Calculated properties

An O atom (bonded to C and As; one of 3 alike) of gaseous triethoxyarsine (As(OEt)3) (free molecule) was studied in RPBE ΔSCF on r2SCAN+rVV10 geometries (remark: its lab check passed, but lacked some of these elements), where its O 1s ionization potential (IP, relative to vacuum, aligned to one experimental line) equals 537.21 eV and its oxygen 1s core-electron binding energy shift (ΔCEBE) from O bonded to 2 H in gaseous H$_{2}$O equals -2.69 eV. A surface O atom (bonded to 2 Al, and to Al of the adsorbate; level with the adsorbate-free surface's top heavy atom) beside the adsorbed product of the step O-AlCl2* + H2O → O-AlCl(OH)* + HCl (earlier: AlCl3 monomer binds at O-H and loses Cl as HCl) on hydroxylated α-Al2O3(0001), with 15.3 bridging OH per nm² (coverage 0.73 per nm²) was studied in HSE06 ΔSCF on r2SCAN+rVV10 geometries (remark: its lab check passed, but had no case like this; the product may have lower forms), where its O 1s BE (vs. E$_{vac}$ of the adsorbate-free surface, one-point calibration to experiment) equals 533.96 eV and its O 1s core-level shift with respect to the substrate line equals -0.20 eV. Within r2SCAN ΔSCF on r2SCAN+rVV10 geometries, an O atom (in C2F3O2; bonded to C, and to Si of the surface) of reacted CF3COOH (split into C2F3O2 (on Si) and H (on O)) on dried amorphous SiO2, with strained, exposed Si and 1.4 free OH per nm² (coverage 0.69 per nm²) (remark: its lab check passed, but had no case like this; one small patch, and a learned potential made the glass; the surface is metastable, as it has a lower form; other products may be lower) is found to have an O 1s BE (vs. E$_{vac}$ of the adsorbate-free surface, one-point calibration to experiment) of 539.80 eV, an O 1s core-level shift with respect to the substrate line of 1.63 eV, an initial-state term of ΔE$_{B}$(O 1s) relative to the substrate line of 1.50 eV and a core-hole screening contribution to the O 1s BE shift relative to the substrate signal of 0.13 eV. Within r2SCAN ΔSCF, an O atom (bonded to 2 Al at 1.83 to 1.89 Å and 1 La at 2.39 Å; bonded to the added La; 4.2 Å into the amorphous Al2O3 from the electrode's outer plane) at La on Al's site (3.6 Å into the amorphous Al2O3 from the electrode's outer plane) in a stack of sandwich of non-crystalline Al$_{2}$O$_{3}$ between TiN(001) slabs (oxygen content raised by 5.2 atoms per nm²) (remark: atoms' shifts narrowly missed their lab check; one small model of the interface; the stack has a lower, rebuilt form; includes a wider rearrangement of the stack; atoms move off their sites; the oxide's binding energies are probably too high) is found to have an O 1s core-electron binding energy (CEBE) from the Fermi level, with one-line calibration to experiment of 529.84 eV. Within PBEsol ΔSCF on r2SCAN+rVV10 geometries, an O atom (bonded to O, and to 2 Ir of the surface) of intact adsorbed O2 on Ir(111) slab with a p(2×2) array of O adatoms in threefold fcc positions (¼ monolayer) (surface concentration Γ = 0.98 nm⁻²) is found to have an O 1s core-level binding energy (CLBE, Fermi-level reference, aligned to one measured peak) of 531.58 eV. An O atom (bonded to H and C, and to Zr of the surface; donating an H bond to O) of intact adsorbed hexafluoroacetylacetone (enol) on hydroxylated m-ZrO$_{2}$($\bar{1}$11) at a bridging OH coverage of 4.5 nm⁻² (surface concentration Γ = 0.75 nm⁻²) was studied in HSE06 ΔSCF on r2SCAN+rVV10 geometries (remark: its lab check passed, but had no case like this; at best metastable, as a reacted form is lower; a bond of the surface opens), where its O 1s BE (vs. E$_{vac}$ of the adsorbate-free surface, one-point calibration to experiment) equals 538.08 eV and its O 1s core-level shift with respect to the substrate line equals 3.44 eV. An O atom (in HOZn; bonded to H and Zn, and to Zn of the surface; accepting an H bond from O) of the adsorbed product of the step O-ZnEt* + H2O → O-Zn(OH)* + C2H6 (earlier: ZnEt2 binds at O-H and loses Et as C2H6) on hydroxyl-covered wurtzite-type ZnO(0001) bearing 5.6 bridge-bonded OH groups per square nanometer (surface concentration Γ = 0.92 nm⁻²) was studied in HSE06 ΔSCF on r2SCAN+rVV10 geometries (remark: its lab check passed, but had no case like this; the slab has an unscreened polarization field; the slab's own field lowers the top's lines by roughly 0.2 eV against the substrate's; the product may have lower forms), where its O 1s BE (vs. E$_{vac}$ of the adsorbate-free surface, one-point calibration to experiment) equals 534.51 eV and its O 1s core-level shift with respect to the substrate line equals 1.39 eV. A surface O atom (bonded to 2 H and Hf; accepting an H bond from O, donating 2 H bonds to O; 1.5 Å below the adsorbate-free surface's top heavy atom) beside reacted hexafluoroacetylacetone (enol) (split into C5HF6O2 (on Hf) and H (on O)) on a-HfO$_{2}$ (6.7 OH/nm²) (surface concentration Γ = 0.84 nm⁻²) was studied in HSE06 ΔSCF on r2SCAN+rVV10 geometries (remark: its lab check passed, but had no case like this; one small patch, and a learned potential made the glass; other products may be lower), where its O 1s BE (vs. E$_{vac}$ of the adsorbate-free surface, one-point calibration to experiment) equals 537.70 eV and its O 1s core-level shift with respect to the substrate line equals 3.35 eV. Within r2SCAN ΔSCF on r2SCAN+rVV10 geometries, a surface O atom (bonded to 3 Mo, and to Ru of the adsorbate; 0.1 Å above the adsorbate-free surface's top heavy atom) beside reacted tricarbonyl(1,3-cyclohexadiene)ruthenium (split into C8H8O2Ru (on Mo and O) and CO (on Mo)) on Mo(110)-(2×1) with 0.5 ML of O in threefold hollow sites (surface concentration Γ = 0.89 nm⁻²) (remark: its lab check passed, but had no case like this; other products may be lower) is found to have an O 1s core-level binding energy (CLBE, Fermi-level reference, aligned to one measured peak) of 530.33 eV. An O atom (bonded to H and O) of intact adsorbed H2O2 on uncovered (111) face of copper (surface concentration Γ = 1.14 nm⁻²) was studied in PBEsol ΔSCF on r2SCAN+rVV10 geometries (remark: at best metastable, as a reacted form is lower), where its O 1s core-level binding energy (CLBE, Fermi-level reference, aligned to one measured peak) equals 531.97 eV. An O atom (bonded to 3 Mo at 2.00 to 2.10 Å; 1.2 Å outside the electrode's outer plane) in a stack of Mo(110)/a-SiO$_{2}$/Mo(110) (+1.8 O/nm²) was studied in LAK ΔSCF on r2SCAN geometries (remark: atoms' shifts narrowly missed their lab check; one small model of the interface; the stack has a lower, rebuilt form; the oxide's binding energies are probably too high), where its O 1s core-electron binding energy (CEBE) from the Fermi level, with one-line calibration to experiment equals 530.04 eV. Within r2SCAN ΔSCF on r2SCAN+rVV10 geometries, a surface O atom (bonded to Ga, Zn and In, and to Ru of the adsorbate; 2.0 Å below the adsorbate-free surface's top heavy atom) beside intact adsorbed RuO4 on pristine surface of amorphous InGaZnO$_{4}$ (surface concentration Γ = 0.86 nm⁻²) (remark: its lab check passed, but had no case like this; one small patch, and a learned potential made the glass) is found to have an O 1s BE (vs. E$_{vac}$ of the adsorbate-free surface, one-point calibration to experiment) of 536.21 eV, an O 1s core-level shift with respect to the substrate line of 0.18 eV, an initial-state term of ΔE$_{B}$(O 1s) relative to the substrate line of 0.37 eV and a core-hole screening contribution to the O 1s BE shift relative to the substrate signal of -0.19 eV.